Crystal	System	Method	Remark	Result
bare Cu(111) slab	reaction SiMe2Cl2 → SiC2H6Cl* + Cl* (SiMe2Cl2 = dichlorodimethylsilane), 0.88 nm² slab cell, gas phase at 10 Pa	transition-state theory on r²SCAN+rVV10	this method missed its lab check on sticking probabilities	k_B T² d ln k/dT for the reaction from the adsorbed state at 250 °C 0.88 eV; log10 A (s⁻¹), reaction from the adsorbed state, 250 °C 12.4; log k (base 10, k in s⁻¹) for the surface reaction from the adsorbed state at 250 °C 3.9; log10 of the back-reaction rate constant in s⁻¹ at 250 °C -2.1; log10(forward TOF / s⁻¹) at 250 °C, without the back reaction -3.4
bare Mo(110) versus β-Si3N4(0001) with 6.0 Si-H and 6.0 NH per nm²	initial uptake of MoF6 with no inhibitor, precursor supplied at 10 Pa	transition-state theory on rev-vdW-DF2//r²SCAN+rVV10 (no better than guessing on published processes)	this method missed its lab check on sticking probabilities; first steps on ideal surfaces, not a film's selectivity; the limits are for a further step that takes 1 s or no time; this approach missed its lab check on selectivity; uptake on H-terminated Si3N4 is rough; uptake on Mo(110) may be too high	lower limit of the decimal logarithm of the uptake rate on Mo(110) relative to that on H-passivated Si3N4 at 250 °C 9.6; lower limit of the decimal logarithm of the uptake rate on Mo(110) relative to that on H-passivated Si3N4 at 400 °C 8.3; lower limit of the decimal logarithm of the uptake rate on Mo(110) relative to that on H-passivated Si3N4 at 550 °C 7.5; upper bound on log10 of the ratio of the uptake rate on Mo(110) to that on H-terminated Si3N4 at 250 °C 21.0; upper bound on log10 of the ratio of the uptake rate on Mo(110) to that on H-terminated Si3N4 at 400 °C 20.1; upper bound on log10 of the ratio of the uptake rate on Mo(110) to that on H-terminated Si3N4 at 550 °C 19.5
bare W(110) slab	reaction [C6H6N]* + Si2Cl6 → Cl* + [C6H6N]Si(SiCl3)Cl2* at a full inhibitor layer of aniline (bound by aniline → C6H6N* + ½ H2; 2.7 per nm²), 1.48 nm² supercell	rev-vdW-DF2//r²SCAN+rVV10	not checked against measurements	energy of the adsorbed products relative to the separated reactants -0.90 eV
amorphous HfO2 with 6.7 F per nm²	reaction Ru(dmbd)(CO)3 → Ru(dmbd)(CO)2* + CO (Ru(dmbd)(CO)3 = tricarbonyl(2,3-dimethylbutadiene)ruthenium), 1.19 nm² cell, gas at 10 Pa	transition-state theory on optB88-vdW//r²SCAN+rVV10	not checked against measurements; one patch of a glass that a learned potential made; the slab has a lower form	Arrhenius activation energy for desorption of the gaseous product at 250 °C 0.45 eV; decadic logarithm of the rate constant for release of the gaseous product from the surface in s⁻¹ at 250 °C 11.4